| formula | space group | functional | ΔHf [eV atom⁻¹] |
|---|---|---|---|
| Al2Ti3Si2O13 | P31m | DFT-r2SCAN | -3.15 |
| Zn9Ga4Te11 | Pm | DFT-r2SCAN | -0.48 |
| Na3Y2ScS6 | C2/m | DFT-r2SCAN | -2.10 |
| KHg2F6 | R32 | DFT-r2SCAN | -1.77 |
| NaAlF4 | Cmcm | DFT-r2SCAN | -3.63 |
| HfZrC2 | R-3m | DFT-r2SCAN | -1.04 |
| Ag2Bi4O7 | Cc | optB86b-vdW | -1.02 |
| HgIn4P4S | R3m | r²SCAN+rVV10 | -0.34 |
| CuSbTeSe | Pnma | DFT-HSE06 | -0.22 |
| YSc2Au6 | Immm | DFT-r2SCAN | -0.88 |
| NaBeP | P4/nmm | r²SCAN+rVV10 | -0.56 |
| SiC7 | P-43m | DFT-r2SCAN | 0.52 |
| Mg2VO4 | I41/amd | r²SCAN+U | -2.79 |
| Rb3LiF4 | R-3c | DFT-r2SCAN | -2.92 |
| BeSiP2 | Pca2_1 | DFT-r2SCAN | -0.45 |
| NdSe2 | P21/c | r²SCAN+rVV10 | -1.92 |
| NaC6 | P-6m2 | DFT-r2SCAN | 0.04 |
| Ca2PdV2O8 | C2/m | r²SCAN+rVV10 | -2.61 |
| Mg3BiSb | R3m | HSE06+D3 | -0.35 |
| TlEu6Ag3Te14 | P6_3/mcm | r²SCAN+rVV10 | -1.01 |
| Rb11Bi5O12 | Cm | r²SCAN+rVV10 | -1.44 |
| PoTe | P3_221 | r²SCAN+rVV10 | -0.02 |
| Ba13La2Ti16O48 | R3m | DFT-r2SCAN | -3.42 |
| HeB12 | R-3m | DFT-r2SCAN | 0.12 |
| Y2ScH3O3 | Imm2 | DFT-r2SCAN | -2.45 |
| Ho6ReO12 | P2_1/c | DFT-r2SCAN | -3.49 |
| Cd6Si5Sb12 | I-43m | DFT-r2SCAN | 0.07 |
| NaCuMgTiO4 | P2_1/m | r²SCAN+U | -2.49 |
| InPS | Pnma | r²SCAN+rVV10 | -0.40 |
| Al8Ti8Ta5Nb3O48 | P1 | DFT-r2SCAN | -3.19 |
| TlBa2Cd2V3O12 | I4_1/acd | DFT-r2SCAN | -2.47 |
| CsHgAlTe3 | C2/c | DFT-r2SCAN | -0.74 |